Calculated properties

Compound & Space group & System & Theory & Remark & Result \\
\hline
beta-V2O5 & P21/m & - & PBEsol+DMFT & - & maximum dynamically screened moment of a d shell in the paramagnetic state 0.021 μ_B; max. d-shell μ_inst 1.464 μ_B \\
tetragonal gold copper silicide (Au₃Cu₄Si) & P4/mmm & - & rSCAN & doubtful: it includes the strain energy of another functional's geometry & formation energy per atom 0.01 eV/atom \\
orthorhombic C₄H₁₆Cl₆N₂Pt & Immm & [100] axis strained uniaxially by -0.8% & WC & - & calculated lowest direct bandgap 2.200 eV \\
Ba2CoZnN & P4/mmm & - & HSE & - & V/N 23.6 A^3/atom \\
tetragonal WNi₄Al₃ intermetallic & I4/mmm & - & HSE & - & near-Fermi-level density of states (DOS, window half-width ≈ 0.2 eV) 0.336 states/eV per atom \\
tetragonal Ca₂Ni₄AgSn₃ intermetallic & P4̄m2 & - & r²SCAN & - & formation energy per atom -0.30 eV/atom \\
monoclinic Mn₃Pd₇ intermetallic & C2/m & spin-restricted & BEEF-vdW & doubtful: it includes the strain energy of another functional's geometry & E − EFM (FM-initialized reference) 1543 meV per Mn atom \\
rhombohedral hafnium cobalt nickel silicide (HfCoNiSi₃) & R3m & +1.5% (0001) biaxial strain, out-of-plane dimension fixed & r²SCAN & - & calculated energy band gap 0.00 eV \\
tetragonal La₂DyAg intermetallic & I4/mmm & - & r²SCAN & - & near-Fermi-level density of states (DOS, window half-width ≈ 0.2 eV) 2.029 states/eV per atom; spin polarization ratio near the Fermi energy -44.71 %; largest on-site spin moment 4.804 μ_B \\
trigonal platinum nickel silicide (Pt₂Ni₃Si₄) & P3m1 & - & WC & - & near-Fermi-level density of states (DOS, window half-width ≈ 0.2 eV) 0.482 states/eV per atom \\
monoclinic Au₂CdGeSe₃Te & Cm & - & PET-MAD-S 1.6 (machine-learned potential) & without LO-TO splitting & top zone-centre optical mode 262 1/cm \\
rhombohedral Mg₄Pt₂PdIn intermetallic & R3̄m & - & PET-OMat-S (machine-learned potential) & - & bulk modulus B 89 GPa \\